First-principles data

At the DFT (PBE) level, the (11-20) surface of Hg₂SeTe (R3m) (9.1 Å thick layer) shows an electron affinity (EA) of 4.53 eV. At the r2SCAN meta-GGA level, the (100) surface of Hg₅Se₄Te (I-4m2) (8.8 Å thick layer) shows an electron affinity (EA) of 4.63 eV. According to DFT (PBE), the (010) surface of GeSiN₂O (Cm) (4.5 Å thick layer) has an electron affinity (EA) of 5.61 eV. According to vdW-DF2, the (001) surface of ZrHfO₄ (P2₁/c) (5.4 Å thick layer) has an electron affinity (EA) of 3.52 eV. At the RPBE level, the (010) surface of PtK₂S₂ (Immm) (10.3 Å thick layer) shows an electron affinity (EA) of 3.68 eV. When CdTe (zinc blende, F-43m) is measured, the electron affinity is 4.3 eV. At the DFT (PBE) level, the (10-10) surface of wurtzite CdTe (8.1 Å thick layer) shows an electron affinity (EA) of 3.97 eV. According to DFT (PBE), a neutral cadmium vacancy defect (Vac_{Cd}) in a sheet of CdBr₂ (36-atom simulation cell) has an electron affinity (EA) of 7.28 eV. At the MS2 level, a 2D slab of 1T-PtSSe (2 ML) (remark: doubtful) shows an electron affinity (EA) of 5.38 eV. At the PBE+D3 level, the (11-20) surface of BiNaS₂ (R-3m) (4.0 Å thick layer) shows an electron affinity (EA) of 2.38 eV. According to PBE0@PBE, the (001) surface of cubic Na₃PS₄ (17.3 Å thick layer) has an electron affinity (EA) of 2.57 eV. According to DFT (PBE), the (10-10) surface of RbCs₃Br₂I₂ (R-3m) (4.5 Å thick layer) has an electron affinity (EA) of 2.46 eV. According to HSE06 hybrid DFT, a (110)-oriented slab of SiO₂ (approximately 12 Å thick) has an electron affinity (EA) of 3.45 eV.